Calculated properties

an orthorhombic La2YRhPd2Sn3(010) slab [Amm2] (6.5-Å-thick slab) was studied in HSE06 hybrid DFT, where its average DOS within approximately ±0.2 eV of the Fermi level equals 0.488 states/eV per atom.
Within DFT (PBEsol), the neutral O interstitial in trigonal cesium iron gallium fluoride CsFeGaF6 [P312] (27 atoms per supercell, pure elements as reference) is found to have a defect formation energy of -1.62 eV.
Within PBEsol+DMFT, a tetragonal Pt-Ni-Ag compound Pt4NiAg(110) slab [P4/mmm] (5.8-Å-thick slab) is found to have a largest screened d-shell local moment in the paramagnetic phase of 0.484 μB, a maximum equal-time d-shell moment of 1.078 μB and a m*/m_band of 1.327.
Hf at the Ba position in rhombohedral barium bismuth oxide (1-in-8 replacement) was studied in r2SCAN meta-GGA (remark: doubtful), where its substitutional energy equals -1.47 eV.
A neutral O vacancy (next to 1 Mn and 1 Ti) in Ba3Ti2MnO9 [P-3m1] (30-atom cell, from the pure elements) was studied in DFT (PBEsol), where its defect formation energy equals 3.71 eV.
cubic Co-Ni-Cu-Al compound CoNiCuAl [F-43m] was studied in MACE-MPA-0 (machine-learned potential), where its atomic volume equals 11.6 Å³ per atom.
Neutral Zn on the Pd site (13-fold site) in tetragonal Pd-Ag-Zn compound Pd5AgZn4 [P4/mmm] (40 atoms per supercell, pure elements as reference) was studied in r2SCAN meta-GGA, where its defect formation energy equals 0.56 eV.
Sb at the Te position (site 3 of 4) in trigonal NbMo2Se2Te4 [P3m1] (1-in-16 replacement) was studied in rVV10, where its substitutional energy equals 1.04 eV.
Al substituting for Si in CuInSiO4 [Imma] (1 in 6) was studied in SCAN+rVV10, where its net spin magnetization integrated over the cell equals 0.999 μB and its largest on-site spin moment equals 0.252 μB.
tetragonal KHBr2 [I4/mcm] was studied in WC, where its E_form equals -1.29 eV atom⁻¹.
a tetragonal vanadium tin oxide VSnO4(110) slab [I41md] (13.9-Å-thick slab) was studied in r2SCAN+D3(BJ)-ATM, where its average DOS within approximately ±0.2 eV of the Fermi level equals 0.179 states/eV per atom, its spin polarisation of the electronic states near the Fermi level equals 99.68 % and its largest on-site spin moment equals 1.068 μB.
Within r2SCAN meta-GGA, a neutral C vacancy (next to 2 Hf and 4 Ti) in orthorhombic Hf3Ti2C2N3 [Imm2] (50-atom simulation cell) is found to have a mean outward relaxation of the nearest neighbours around the defect of 0.114 Å and a max. displacement of host atoms of 0.171 Å.
orthorhombic Y3As2PO12 [C222] was studied in DFT (PBEsol) (remark: doubtful), where its reciprocal of the direction-averaged inverse hole effective mass equals 5.557 m_0.
GeAs2Te4 [R-3m] was studied in MN15, where its computed largest spacing between adjacent energy levels near the Fermi level equals 1.530 eV and its computed occupied-unoccupied gap equals 1.530 eV.
The (010) surface of Ag2GeTe3 [Cc] (20.0 Å film) was studied in r2SCAN meta-GGA, where its EA equals 4.72 eV.
Within r2SCAN meta-GGA, tetragonal strontium calcium sulfide SrCaS4 [P4/nbm] is found to have an atomic volume of 22.5 Å³ per atom.
a tetragonal iron thallium selenide Fe2TlSe2(100) slab [I4/mmm] (3.6-Å-thick slab) was studied in r2SCAN meta-GGA, where its net spin moment equals 1.26 μB per atom.
A sheet of Na2PdCl6 was studied in TPSS, where its IP equals 7.92 eV.
monoclinic Zr8C3N2 [C2/m] was studied in r2SCAN+SOC, where its average DOS within approximately ±0.4 eV of the Fermi level equals 0.393 states/eV per atom.
a monoclinic yttrium iron carbide Y2FeC2(010) slab [C2/m] (10.0-Å-thick slab) was studied in r2SCAN meta-GGA, where its average DOS within approximately ±0.2 eV of the Fermi level equals 0.418 states/eV per atom, its spin polarisation of the electronic states near the Fermi level equals 10.21 % and its largest on-site spin moment equals 1.994 μB.
tetragonal Zn4Se3Te [I-42m] was studied in r2SCAN-L, where its reciprocal of the direction-averaged inverse hole effective mass equals 0.262 m_0.
Within HSE06 hybrid DFT, a monoclinic Ba2AlSiP(010) slab [P21/m] (4.3-Å-thick slab) is found to have an EA of 1.45 eV.
orthorhombic cesium sodium platinum arsenide CsNaPtAs2 [Cmcm] was studied in r2SCAN+D3(BJ), where its reciprocal of the direction-averaged inverse hole effective mass equals 0.722 m_0.
an orthorhombic Ag5Se2S(100) slab [Imm2] (8.8-Å-thick slab) was studied in HSE06 hybrid DFT (remark: doubtful: it includes the strain energy of another functional's geometry), where its surface energy σ equals 0.18 J/m².